{"formula": "CaZn4Ge3", "sg": "P4/mmm", "case": "neutral germanium vacancy defect (8-fold site), 32 atoms/cell", "xc": "BEEF-vdW", "remark": "doubtful", "electronic DOS in a window of about ±0.4 eV centered on the Fermi energy [states/eV per atom]": 0.256}
{"formula": "La2AgAu3Sn4", "sg": "P-4m2", "case": "neutral lanthanum vacancy defect, 30 atoms/cell", "xc": "DFT (PBEsol)", "electronic DOS in a window of about ±0.4 eV centered on the Fermi energy [states/eV per atom]": 0.410}
{"formula": "YbOs2Si2", "sg": "I4/mmm", "case": "Ga substituting for Si, 1 in 10", "xc": "DFT (PBEsol)", "electronic DOS in a window of about ±0.4 eV centered on the Fermi energy [states/eV per atom]": 0.517}
{"formula": "Mn3Se4Te2", "sg": "P3m1", "xc": "DFT (LDA)", "electronic DOS in a window of about ±0.4 eV centered on the Fermi energy [states/eV per atom]": 0.739, "spin polarization around the Fermi energy [%]": -20.74, "highest spin moment of any atom [μ_B]": 3.002}
{"formula": "B5N4As", "sg": "Imm2", "case": "aluminum dopant on a boron site (next to 3 N), substitution level 1/25", "xc": "DFT (LDA)", "electronic DOS in a window of about ±0.4 eV centered on the Fermi energy [states/eV per atom]": 0.028}
{"formula": "Nb4GeSe8", "sg": "C2/m", "xc": "vdW-DF2", "electronic DOS in a window of about ±0.4 eV centered on the Fermi energy [states/eV per atom]": 0.536}
{"formula": "TlTe", "sg": "C2/c", "case": "cadmium dopant on a thallium site, substitution level 1/16", "xc": "DFT (LDA)", "remark": "doubtful", "electronic DOS in a window of about ±0.4 eV centered on the Fermi energy [states/eV per atom]": 0.231}
{"formula": "SrPt3P", "sg": "C2/m", "case": "barium dopant on a strontium site, substitution level 1/6", "xc": "MS-B86bl", "remark": "doubtful: the cells may differ in a second way, such as a distortion that only some of them made, so their differences needn't come from the stated change", "electronic DOS in a window of about ±0.4 eV centered on the Fermi energy [states/eV per atom]": 0.352}
{"formula": "TiSnPt2Se8", "sg": "P-1", "case": "antimony dopant on a platinum site, substitution level 1/4", "xc": "r2SCAN+SOC", "electronic DOS in a window of about ±0.4 eV centered on the Fermi energy [states/eV per atom]": 0.253}
{"formula": "Nb3N2", "sg": "R-3c", "case": "neutral hydrogen at an interstitial site, 40 atoms/cell", "xc": "HSE12s", "electronic DOS in a window of about ±0.4 eV centered on the Fermi energy [states/eV per atom]": 0.378}
{"formula": "ZrNiCuSi2", "sg": "I-4m2", "xc": "OFR2", "electronic DOS in a window of about ±0.4 eV centered on the Fermi energy [states/eV per atom]": 0.304}
{"formula": "Ca3Ir2Ge4", "sg": "C2/m", "xc": "DFT (LDA)", "electronic DOS in a window of about ±0.4 eV centered on the Fermi energy [states/eV per atom]": 0.414}
{"formula": "CaAuBi2", "sg": "P4/nmm", "case": "neutral bismuth-on-gold antisite, 32 atoms/cell", "xc": "DFT (r2SCAN)", "electronic DOS in a window of about ±0.4 eV centered on the Fermi energy [states/eV per atom]": 0.497}
{"formula": "lacunar spinel Nb4GaS8", "case": "neutral sulfur vacancy defect (4-fold site), 26 atoms/cell", "xc": "GFN1-xTB (tight binding)", "electronic DOS in a window of about ±0.4 eV centered on the Fermi energy [states/eV per atom]": 0.921}
{"formula": "Yb2InGe2", "sg": "P4/mbm", "case": "cadmium dopant on an indium site, substitution level 1/6", "xc": "hybrid DFT (HSE06)", "remark": "doubtful", "electronic DOS in a window of about ±0.4 eV centered on the Fermi energy [states/eV per atom]": 0.408}
{"formula": "CrMnFeGa", "sg": "F-43m", "xc": "hybrid DFT (HSE06)", "electronic DOS in a window of about ±0.4 eV centered on the Fermi energy [states/eV per atom]": 0.114}